Simulation summary

Crystal  Symmetry  System  Functional  Remark  Result
cobalt interstitial in amorphous MgSiO3  -  charge +1, mean over cells' lowest sites  DFT (r2SCAN)  this method missed its lab check; a learned potential made the glass  nearest-neighbor distance of Co 1.87 Å
cobalt interstitial in amorphous MgAl2O4  -  charge 0, mean over cells' lowest sites  DFT (r2SCAN)  this method missed its lab check; a learned potential made the glass  nearest-neighbor distance of Co 2.01 Å
niobium  Im-3m  Co on Nb's site at the 1/2⟨111⟩ edge dislocation, Burgers vector 1/2⟨111⟩, line along ⟨112⟩, glide plane (110), one defect per 8.0 Å of line  DFT-PBEsol  -  Co nearest-neighbour distance at the dislocation core 2.42 Å; net charge of Co at the dislocation core from Löwdin population analysis 0.38 e; distance of the lowest-energy site from the dislocation core centre 0.9 Å; Voronoi excess volume of its most favourable core site before segregation -3.1 %